Simulation summary

Within OFR2, zinc-blende SiGe (+2% uniaxial strain along [001]) is found to have a mean electron effective mass of 0.28 m_e.
Within optB88-vdW, AgNCO [No. 6] is found to have a computed band gap of 1.72 eV.
Zr2OsCo [No. 166] was studied in SevenNet-0 (machine-learned potential) (remark: not the ground state), where its volume equals 17.3 Å³/atom.
Within DFT (r2SCAN), Ta2MoO8 [No. 35] is found to have a volume of 13.9 Å³/atom.
Mo2IrAg2Pt3 [No. 25] (-2% uniaxial strain along [001]) was studied in DFT (PBEsol), where its volume equals 15.0 Å³/atom.
Within DFT (r2SCAN), In2TeS [No. 46] is found to have a formation energy of -0.46 eV/atom.
Within WC, inverse perovskite Sr3SnO is found to have a bulk modulus of 50 GPa.
HfPdAu [No. 107] was studied in DFT (r2SCAN), where its bulk modulus equals 176 GPa.
Within r2SCAN+rVV10, W2TiS2Se4 [P3m1] is found to have a density of states within about 0.2 eV of the Fermi level of 0.277 states/eV per atom.
CrRh4CoAl2 [No. 123] was studied in DFT (r2SCAN), where its formation energy equals -0.61 eV/atom.
Mg3Ru2In2 [No. 166] was studied in MACE-MPA-0 (machine-learned potential) (remark: without LO-TO splitting), where its highest zone-center phonon frequency equals 273 cm-1.
Ca2Ti2SnO8 [No. 12] (+1.5% uniaxial strain along [001]) was studied in r2SCAN+D3(BJ)-ATM, where its computed smallest direct gap equals 3.553 eV.
RuH3 [No. 221] was studied in MACE-MPA-0 (machine-learned potential), where its volume equals 5.7 Å³/atom.
Y3Li4Ge4 [No. 71] (on the lattice of Y3Cu4Ge4) was studied in DFT (r2SCAN), where its density of states within about 0.4 eV of the Fermi level equals 0.213 states/eV per atom.
Within hybrid DFT (HSE06), Nb2SbO7F [No. 65] (+3% biaxial strain in the (001) plane, other dimensions held) is found to have a mean electron effective mass of 0.30 m_e.
cubic perovskite BaTiO3 (at 12 GPa) was studied in DFT (LDA), where its computed band gap equals 1.90 eV. In experiments on BaTiO3 (Pm-3m) at ambient pressure, the band gap is 3.41 eV (thermal gap from high-temperature equilibrium conductivity (above 600 C), conductivity minimum vs PO2).
AuS2TaO7 [No. 63] (on the lattice of AgS2TaO7) was studied in HSE06+D3(BJ), where its computed band gap equals 2.88 eV.
Within rVV10, TaCo2 [No. 227] (remark: without LO-TO splitting) is found to have a highest zone-center phonon frequency of 364 cm-1.
Ni5GaP [No. 123] was studied in DFT (PBEsol), where its elastic constant C33 equals 324.0 GPa, its elastic constant C44 equals 111.2 GPa, its Poisson's ratio (Hill average) equals 0.297, its longitudinal speed of sound in a polycrystal equals 6.415 km/s, its transverse speed of sound in a polycrystal equals 3.449 km/s and its elastic Debye temperature equals 512.9 K.
Within DFT (PBEsol), Fe5Ni7 [No. 65] is found to have a formation energy of -0.02 eV/atom.
Sc2SiSe [No. 166] was studied in DFT (PBEsol), where its density of states within about 0.2 eV of the Fermi level equals 0.282 states/eV per atom and its mean Fermi velocity equals 4.766 10⁵ m/s.
moncheite (PtTe2) (+1% biaxial strain in the (0001) plane) was studied in DFT (r2SCAN) (remark: doubtful), where its lattice constant c equals 5.387 Å. Experiment gives unstrained PtTe2 (CdI2 type, P-3m1) a = 4.018, c = 5.212 Å.
Within DFT (r2SCAN), Fe5Al3 [Im-3m] (-1% biaxial strain in the (001) plane) is found to have a net magnetic moment of 1.52 μB/atom.
ScGe2 [C2/m] was studied in hybrid DFT (HSE06) (remark: doubtful: it includes the strain energy of another functional's geometry), where its formation energy equals -0.40 eV/atom.
Mg3LiAg2 [No. 123] was studied in SevenNet-0 (machine-learned potential) (remark: without LO-TO splitting), where its highest zone-center phonon frequency equals 285 cm-1.
Within DFT (LDA), NbAu7 [No. 225] (remark: doubtful: a missing or small moment may come from starting with too little spin, or none) is found to have a density of states within about 0.2 eV of the Fermi level of 1.164 states/eV per atom.
TiSeS4 [No. 10] (-3.6% biaxial strain in the (100) plane) was studied in DFT (r2SCAN), where its onset of strong absorption (10 per μm) equals 1.127 eV, its reflectance at 589 nm equals 34.48 %, its refractive index at 589 nm equals 2.777, its extinction coefficient at 589 nm equals 1.639, its refractive index at 193 nm equals 1.030 and its extinction coefficient at 193 nm equals 2.200.
1T-HfS2 [No. 164] (-2% uniaxial strain along [0001]) was studied in r2SCAN+D3(BJ), where its computed smallest direct gap equals 2.158 eV.
Within hybrid DFT (HSE06), NaLiGeTeO6 [R3] (-1% biaxial strain in the (0001) plane) is found to have a computed band gap of 5.40 eV.
BiSbS3 [No. 12] was studied in DFT (PBEsol), where its density of states within about 0.2 eV of the Fermi level equals 0.215 states/eV per atom.
SrNi2Si2 [I4/mmm] was studied in DFT (PBEsol), where its lowest optical phonon at the zone centre (negative if imaginary) equals 119.1 cm⁻¹.
TaNbW6S12Se4 [No. 44] was studied in HISS, where its computed band gap equals 0.00 eV.